Within r2SCAN+SOC, the Ag_Pt defect in PtCu6 in R-3m (1/4 substitution) (remark: doubtful: it includes the strain energy of another functional's geometry) is found to have a substitution energy of 0.9 eV. Within HSE06, the (100) face of ordered Sn0.2Ge0.8 in I4_1/a (film thickness: 9.2 Å, termination: H) is found to have a calculated band gap of 2.0 eV. Within MACE-MPA-0 (machine-learned potential), the (110) face of Ir2PtNiAl4 in P4mm (6.2 Å thick) is found to have a surface energy of 1.6 J/m2. Within HSE06, the Cu_Pd defect (site 2 of 3) in La2Pd4BiSb3 in P-4m2 (1/16 substitution) is found to have a density of states within about 0.4 eV of the Fermi level of 0.335 states/eV per atom. Within B3PW91, SrAl2Se2Te2 in Cccm is found to have a calculated widest gap near the Fermi level of 3.356 eV and a calculated gap between filled and empty levels of 3.356 eV. Within r2SCAN, KReF6 in R-3m is found to have a net moment of 0.2 μB/atom. Sn2Si5C in Pm was studied in r2SCAN, where its density equals 3.941 g/cm³, its mean distance to the nearest neighbour equals 2.201 Å, its lattice constant a equals 6.695 Å, its lattice constant b equals 3.874 Å, its lattice constant c equals 6.765 Å and its β of the conventional cell equals 110.6 °. Within PBEsol, the (110) surface of Sc3CuO in Cmcm (12.5 Å film) is found to have a surface energy of 1.5 J/m2. Pt substituting for Ge in MgGeAs2 in I-42d (1 in 8) was studied in r2SCAN, where its lattice constant a equals 5.987 Å, its lattice constant c equals 10.99 Å, its mean distance from the doped site to its 4 nearest neighbours equals 2.410 Å and its change in volume per atom equals -0.191 %. Hf2PtS5Se in P3m1 was studied in RS-DDH, where its calculated widest gap near the Fermi level equals 1.024 eV and its calculated gap between filled and empty levels equals 1.024 eV. Within PBEsol, La3AlGa3 in Imm2 is found to have a bulk modulus of 55 GPa. Within HSE06, a (110) film of PtHg (about 8 Å thick, with Ag for the outermost Hg) is found to have a density of states within about 0.2 eV of the Fermi level of 0.368 states/eV per atom. Within r2SCAN, the V_N^0 defect (next to 2 Ca, 3 Hf and 1 Sc) in CaScHf2N4 in Imma (32 atoms/cell) is found to have a mean outward shift of the defect site's first shell of neighbours of 0.066 Å and a largest shift of a host atom of 0.130 Å. Within PBEsol, the (001) surface of Mg4YPt2 in P42/mnm (6.7 Å film) is found to have a work function of 3.8 eV. Within LDA, ScPtAgZn in F-43m is found to have a density of states within about 0.2 eV of the Fermi level of 0.509 states/eV per atom and a mean Fermi velocity of 6.383 10⁵ m/s. The In_Pd defect (site 1 of 5) in MgPd14Sb in P4/mmm (1/28 substitution) was studied in vdW-DF-cx, where its density of states within about 0.4 eV of the Fermi level equals 1.056 states/eV per atom. Within HSE06, Mo6PtAg in Pm-3 is found to have a density of states within about 0.4 eV of the Fermi level of 0.685 states/eV per atom. Within TM, the (10-10) face of FrKI2 in R-3m (9.0 Å thick) is found to have an electron affinity of 2.5 eV. The (010) face of Sr5Si4 in C2/m (7.2 Å thick) was studied in LDA, where its work function equals 2.2 eV. A neutral Pt-on-Zn antisite in WPt6Zn in P4/mmm (32-atom cell) was studied in r2SCAN, where its density of states within about 0.4 eV of the Fermi level equals 0.630 states/eV per atom. Within PBEsol, N substituting for S in MnNi3S4 in P-43m (1 in 16) is found to have a substitution energy of 1.6 eV. Within HSE06, the V_Zn^0 defect in Rh3Zn in I4/mmm (in the zinc-rich limit, using a cell of 32 atoms) (remark: doubtful: it includes the strain energy of another functional's geometry) is found to have a defect formation energy of 3.0 eV. Within r2SCAN, the (010) surface of Ba2YS3 in C2/m (12.6 Å film) is found to have a mean distance to the nearest neighbour of 2.836 Å, a distance between the film's outermost nuclei of 10.96 Å and a shortest distance between two atoms of 2.640 Å. Within PBEsol, Ta2MoAlN2 in P4/nmm is found to have a density of states within about 0.4 eV of the Fermi level of 0.318 states/eV per atom.